Calculated properties

compound  space group  theory  result
In₄Ga₂As₃Sb₃  Cm, #8  PET-MAD-S 1.6 (machine-learned potential)  compression modulus 49 GPa
Cd₆S₄TeSe  C222, #21  MACE-MPA-0 (machine-learned potential)  polycrystalline shear modulus in the Voigt-Reuss-Hill approximation 13.99 GPa; Hill-averaged Young's modulus 38.02 GPa; highest Γ-point phonon frequency of the simulation cell 256.8 cm^-1; Cd₃S₂Se–Cd₃S₂Te mixing energy (I-4m2 endmembers as reference) 4.442 meV/atom; Poisson's ratio (Hill) 0.359; longitudinal wave speed cL in a polycrystal 3.604 km s⁻¹